DFT results

## beryllium selenide in No. 216, extrinsic (extra-plane) stacking fault on (111)
HSE06 on r2SCAN geometries results
remark: not checked against measurements
fault energy per unit area: 33.6 mJ/m²

## cadmium telluride in No. 216, intrinsic SF on (111), εxx = εyy = +2%, with x and y in the plane
r²SCAN results
remark: not checked against measurements
fault energy per unit area: 11.4 mJ/m²

## the intrinsic stacking fault on (111) in a random diamond-cubic Si0.75Ge0.25 alloy, without segregation
HSE06 on r2SCAN geometries results
remark: the same calculation in r2SCAN missed its lab check
stacking fault energy (SFE): 53.6 mJ/m²

## indium phosphide in No. 216, APB on (110), with in-plane displacement from the ideal configuration, normal strain ε⊥ = +3%, including work against constant σ⊥
r²SCAN results
remark: not checked against measurements
fault energy per unit area: 469 mJ/m²

## Ag in Fm-3m, intrinsic stacking fault on (111), under 2% tensile biaxial strain in the plane
r²SCAN results
remark: not checked against measurements
fault energy per unit area: 23.8 mJ/m²

## BAs in F-43m, intrinsic stacking fault on (111), with 10×10²⁰ free electrons per cm³
PBEsol on r2SCAN geometries results
remark: not checked against measurements
fault energy per unit area: 46.0 mJ/m²

## aluminum arsenide in No. 216, APB on (110), laterally displaced from the ideal geometry, in-plane biaxial strain ε = −2%
PBEsol on r2SCAN geometries results
remark: not checked against measurements
fault energy per unit area: 906 mJ/m²

## gallium nitride in No. 216, extrinsic (extra-plane) stacking fault on (111)
LDA on r2SCAN geometries results
remark: not checked against measurements
fault energy per unit area: -46.0 mJ/m²

## osmium in No. 194, growth-type intrinsic stacking fault (I1) on (0001), 3% compressive strain normal to the plane, including the work done against the constant normal stress
PBEsol on r2SCAN geometries results
remark: not checked against measurements
fault energy per unit area: 521 mJ/m²

## silicon carbide in No. 216, intrinsic SF on (111), 3% compressive strain normal to the plane, including the work done against the constant normal stress
r²SCAN results
remark: not checked against measurements
fault energy per unit area: 45.7 mJ/m²

## zinc oxide in No. 186, deformation-type intrinsic stacking fault (I2) on (0001), short supercell
HSE06 on r2SCAN geometries results
remark: the same calculation in r2SCAN missed its lab check on alloys
fault energy per unit area: 81.2 mJ/m²

## indium antimonide in No. 216, APB on (110), with in-plane displacement from the ideal configuration, normal strain ε⊥ = +3%, including work against constant σ⊥
LDA on r2SCAN geometries results
remark: not checked against measurements
fault energy per unit area: 187 mJ/m²

## gallium arsenide in No. 186, IDB* configuration of the (11-20) inversion domain boundary
HSE06 on r2SCAN geometries results
remark: not checked against measurements
fault energy per unit area: 245 mJ/m²

## BN in F-43m, inclusion of four hexagonally stacked layers on (111), both faces together
r²SCAN results
remark: not checked against measurements
fault energy per unit area: 434 mJ/m²
unrelaxed fault energy: 469 mJ/m²

## zinc telluride in No. 216, APB on (110), laterally displaced from the ideal geometry, in-plane biaxial strain ε = −2%
PBEsol on r2SCAN geometries results
remark: not checked against measurements
fault energy per unit area: 1131 mJ/m²

## ZnS in F-43m, antiphase boundary on (110), after sliding sideways from the ideal structure, with 10×10²⁰ free electrons per cm³
LDA on r2SCAN geometries results
remark: not checked against measurements
fault energy per unit area: 1015 mJ/m²